DFT-PBE run on LaIr₃ [R3̄m, no. 166] finished: crystallographic density Dx = 15.79 g/cc, energy above the lowest-energy combination of other phases = 10 meV/atom, cohesive energy (E_coh) = 7.08 eV per atom, N(EF) = 0.93 per eV per atom
r2SCAN+rVV10 run on Sr₃La₂I₁₂ [P6/m, no. 175] finished: volume = 66.3 Å³/atom
r2SCAN+U run on Ra₁₁VO₁₃ [P4/mmm, no. 123] finished: maximum local magnetic moment = 0.79 Bohr magnetons, μ_0M_s = 0.00 T, E(lowest non-FM order) − E(FM) = -48 meV per magnetic atom
DFT-r2SCAN run on tavorite-type NaFe(SO₄)F finished: maximum local magnetic moment = 3.35 Bohr magnetons, μ_0M_s = 0.00 T, E(lowest non-FM order) − E(FM) = -33 meV per magnetic atom
DFT-PBE run on SrOsPtB₂ [Fdd2, no. 43] finished: volume = 15.8 Å³/atom
DFT-r2SCAN run on CeCrB4 [Pbam] finished: net magnetic moment μ = 0.00 μB per atom
DFT-r2SCAN run on Rh₃IrAl₄ [I4/mmm, no. 139] finished: crystallographic density Dx = 9.53 g/cc, energy above the lowest-energy combination of other phases = 0 meV/atom, cohesive energy (E_coh) = 5.86 eV per atom, N(EF) = 0.25 per eV per atom
DFT-PBE run on Ba₂SiSe₄ [P2₁/m, no. 11] finished: crystallographic density Dx = 4.68 g/cc, energy above the lowest-energy combination of other phases = -92 meV/atom, cohesive energy (E_coh) = 4.17 eV per atom [measured: density 4.9 g/cm³ (monoclinic, calculated from X-ray cell)]
DFT-HSE06 run on Tl₂Be₃S₄ [C222, no. 21] finished: calculated direct band gap = 1.83 eV
DFT-PBE run on LiIrB [Fddd, no. 70] finished: crystallographic density Dx = 9.35 g/cc, energy above the lowest-energy combination of other phases = -143 meV/atom, cohesive energy (E_coh) = 5.58 eV per atom, N(EF) = 0.10 per eV per atom
DFT-PBE run on KAuO [I4/mmm, no. 139] finished: energy above the lowest-energy combination of other phases = -70 meV/atom
DFT-r2SCAN run on copper sulfate (CuSO₄) [P2₁/m, no. 11] finished: onset voltage of reduction relative to lithium = 3.50 V, first-step Li uptake capacity = 336 mAh/g
DFT-r2SCAN run on In₂Ti₃TeO₁₂ [P2, no. 3] finished: crystallographic density Dx = 5.59 g/cc, energy above the lowest-energy combination of other phases = 31 meV/atom, cohesive energy (E_coh) = 5.49 eV per atom
r2SCAN+rVV10 run on thallium calcium bromide (TlCaBr₃) [Cmcm, no. 63] finished: crystallographic density Dx = 5.07 g/cc, energy above the lowest-energy combination of other phases = -22 meV/atom, cohesive energy (E_coh) = 3.59 eV per atom
DFT-r2SCAN run on ThIr [Pnma, no. 62] finished: net magnetic moment μ = 0.00 μB per atom
DFT-HSE06 run on KTiF3 [I4/mcm] finished: calculated E_gap = 2.30 eV
DFT-HSE06 run on Cs₂TlPBr₆ [Fm3̄m, no. 225] finished: calculated direct band gap = 1.19 eV
GLLB-SC run on BeGaAsTe [P1, no. 1] finished: calculated difference between the direct and fundamental band gaps (GLLB-SC) = 0.04 eV
r2SCAN+rVV10 run on ZnBeTe₂ [P4̄m2, no. 115] finished: calculated E_gap = 2.02 eV
DFT-PBE run on Ho₂Nb₂Ru₇Ge₆ [Fmmm, no. 69], spin-unpolarized finished: crystallographic density Dx = 10.00 g/cc, N(EF) = 0.56 per eV per atom
DFT-r2SCAN run on arsenopyrite-type RhP2 [P21/c] finished: formation energy = -0.74 eV per atom
DFT-r2SCAN run on Ti₆N [P3̄1c, no. 163] finished: crystallographic density Dx = 4.65 g/cc, energy above the lowest-energy combination of other phases = 11 meV/atom, cohesive energy (E_coh) = 5.31 eV per atom, N(EF) = 0.74 per eV per atom
DFT-r2SCAN run on Pd2AgSn6 [Immm] finished: G-modulus = 16 GPa, E-modulus = 45 GPa
r2SCAN+rVV10 run on neodymium tantalate (NdTaO₄) [P2₁/c, no. 14] (remark: 4f moments left out) finished: net magnetic moment μ = 0.00 μB per atom